Calculated properties

crystal  space group  theory  remark  heat of formation [eV atom⁻¹]
La3RhTe2  #139  PET-OMat-S (machine-learned potential)  -  -1.26
LaHI2  #194  HSE06+D3(BJ)  doubtful: it includes the strain energy of another functional's geometry  -1.75
Ni3In2Se2  #166  vdW-DF-cx  doubtful: it includes the strain energy of another functional's geometry  -0.25
InGa3PSb3  #25  TM  doubtful: it includes the strain energy of another functional's geometry  -0.08